Simulation summary

1. missing O atom near the interface of amorphous SiO2 with amorphous InGaZnO4, distance from interface 2 into the amorphous SiO2: 1.5 Å: r2SCAN (remark: one site in one model; one charge is only metastable; includes a wider rearrangement of the stack; the carrier is trapped on other atoms nearby; the same calculation in HSE06 missed its lab check) (+1/0) charge transition level above the VBM of amorphous InGaZnO4 2.01 eV
2. nitrogen on the oxygen site with added hydrogen near the interface of a-Al2O3 on a-InGaZnO4, distance from interface 2 into the amorphous InGaZnO4: 2.7 Å: r2SCAN (remark: one site in one model; the glass itself may hold the carrier; the passivant doesn't stay bonded at the defect; a nearby site is lower; a lower state of another sort isn't counted; includes a wider rearrangement of the stack; an unsure charge correction; its depth differs with its charge; the same calculation in HSE06 missed its lab check) (+6/+3) charge transition level above the VBM of amorphous InGaZnO4 0.70 eV
3. Zn on Hf's site near the interface of amorphous HfO2 on amorphous InGaZnO4, 2.6 Å into the amorphous HfO2 from interface 2, at a site bonded to 6 O: TASK (remark: one site in one model; a metastable level in HSE06; the glass itself may hold the carrier; includes a wider rearrangement of the stack; the same calculation in HSE06 missed its lab check) (0/-1) charge transition level above the VBM of amorphous InGaZnO4 0.74 eV